## Na1 O1(010) (Immm), 9.7 Å film
r²SCAN+rVV10 results
surface energy: 0.66 J/m²

## Mo1 Ni2 Ru2(110) (I4mm), 3.7 Å film
PBEsol results
surface energy: 2.81 J/m²

## Pd1 Pt8(110) (I4/mmm), 5.9 Å film
r2SCAN results
surface energy: 2.05 J/m²

## Be2 Te3 Zn1(010) (Cc), 18.3 Å film
MACE-MPA-0 (machine-learned potential) results
surface energy: 0.29 J/m²

## NaBeP (P4/nmm), (100) surface, 9.4 Å film
PET-OMat-S (machine-learned potential) results
surface energy: 0.54 J/m²

## BaCu2Si (P63/mmc), (10-10) surface, 10.7 Å film
HSE12s results
remark: doubtful: it includes the strain energy of another functional's geometry
surface energy: 0.91 J/m²

## anti-Ruddlesden-Popper Na4OI2(100), 9.3 Å film
MS-PBEl results
remark: doubtful: it includes the strain energy of another functional's geometry
surface energy: 0.21 J/m²

## Co1 Pt2 Rh1(11-20) (R-3m), 8.1 Å film
HSEsol results
remark: doubtful: it includes the strain energy of another functional's geometry
surface energy: 2.28 J/m²

## chalcopyrite ZnSiSb2(110), 6.4 Å film
HSE06 results
remark: doubtful: it includes the strain energy of another functional's geometry
surface energy: 0.61 J/m²

## CrIrCo2 (Cmcm), (001) surface, 4.0 Å film
r2SCAN results
remark: doubtful: it includes the strain energy of another functional's geometry
surface energy: 2.20 J/m²

## C1 Hf2 N1(001) (I4_1/amd), 9.1 Å film
rMS-RPBEl results
remark: doubtful: it includes the strain energy of another functional's geometry
surface energy: 1.54 J/m²

## Cu1 Pt2(0001) (P6_3/mmc), 6.6 Å film
HSE06 results
remark: doubtful: it includes the strain energy of another functional's geometry
surface energy: 0.97 J/m²